DFT results

At the HSE06+D3 level, InGa3Te2Se2 in Cm, no. 8 (-2% strain applied along the [010] axis) shows a cell volume per atom of 28.9 Å³ per atom.
At the HSE06 hybrid DFT level, LiAl2TaO6 in R-3, no. 148 shows a theoretical lowest direct bandgap of 6.114 eV and a directionally averaged hole effective mass (harmonic mean) of 1.819 m_0.
At the rev-vdW-DF2 level, α-krypton(II) fluoride shows a theoretical band gap of 2.69 eV.
At the DFT (PBEsol) level, CsNiO2 in Cmcm, no. 63 (FM state) shows a magnetic moment per atom of 0.25 μB per atom.
According to mTASK, MgMnMo2O8 in P2, no. 3 ((010)-plane biaxial strain: +1%, cell clamped out of plane) has a magnetic moment per atom of 0.42 μB per atom.
According to PET-OMat-S (machine-learned potential), CoPt3Ni12 in P4/mmm, no. 123 has a lowest zone-center optical phonon frequency (negative if imaginary) of 66.72 1/cm.
According to HISS, BiCrCl6 in C2, no. 5 (spin spiral, turn angle 120°) has a theoretical band gap of 4.00 eV.
According to vdW-DF3-opt1, L12 NbRu3 (+2.4% strain applied along the [110] axis) has a DOS near E_F (about ±0.2 eV) of 1.171 states/eV per atom and an average Fermi velocity of 4.572 10⁵ m/s.
According to HSE06 hybrid DFT, Ba5SrLa2Cd8 in I4/mmm, no. 139 (in the unit cell of Ba5SrLa2In8) has a DOS near E_F (about ±0.4 eV) of 0.748 states/eV per atom.
According to DFT (PBEsol), Hf2InTe4 in P2/m, no. 10 (+2% strain applied along the [010] axis) has a cell volume per atom of 32.1 Å³ per atom.
According to EAM (force field), CoW3 in Fm-3m has a lowest zone-center optical phonon frequency (negative if imaginary) of 176.9 1/cm.
At the SevenNet-0 (machine-learned potential) level, Eu2SnSeTe2 in Imm2, no. 44 shows a cell volume per atom of 33.3 Å³ per atom.
At the DFT (PBEsol) level, Zr3W3Ir2 in Pmm2, no. 25 shows a cell volume per atom of 17.0 Å³ per atom.
According to TASK, D019 Fe3Ga (+2% strain applied along the [0001] axis) has a DOS near E_F (about ±0.2 eV) of 0.665 states/eV per atom, a spin polarisation near the Fermi level of -47.31 % and a largest local magnetic moment (spin contribution) of 2.626 μ_B. In experiments on unstrained Fe3Ga (Fm-3m), the ordered moment is 1.5 μB (for Fe, 298 K, site A).
At the SevenNet-l3i5 (machine-learned potential) level, CoPd in R-3m (at 9 GPa) shows a cell volume per atom of 12.9 Å³ per atom.
At the DFT (PBEsol) level, alpha-sodium monouranate (under +4.5% shear between [010] and [100]) (remark: without LO-TO splitting) shows a top zone-centre optical mode of 749 1/cm.
At the r2SCAN meta-GGA level, Co7Ge in Fm-3m shows a cell volume per atom of 11.2 Å³ per atom.
According to r2SCAN+D3(BJ), β-acetonitrile (C2H3N) in Cmc21 (at 2 GPa) has a directionally averaged hole effective mass (harmonic mean) of 1.478 m_0.
At the GAM level, YGe2 in I41/amd, no. 141 shows a cell volume per atom of 22.2 Å³ per atom.
At the HSE06 hybrid DFT level, Zr3TiO8 in I-42m, no. 121 ((001) in-plane biaxial strain of -0.8%) shows a theoretical band gap of 5.23 eV.
According to BEEF-vdW, NaHg2GaS4 in P1, no. 1 has a theoretical band gap of 0.78 eV.
According to TPSS, MgMnCu2N in P4/mmm, no. 123 has a cell volume per atom of 12.4 Å³ per atom.
According to DFT (PBEsol), TiMnFe2Ir2Al2 in I-4, no. 82 has a DOS near E_F (about ±0.4 eV) of 0.586 states/eV per atom, a spin polarisation near the Fermi level of 63.33 %, a largest local magnetic moment (spin contribution) of 2.846 μ_B and an energy per atom referenced to the P-4m2-ordered phase with 100% unlike pairs of 43.74 meV/atom.
At the HSE06 hybrid DFT level, ZnV2O4 in R3m, no. 160 (nonmagnetic calculation) shows a theoretical band gap of 0.00 eV.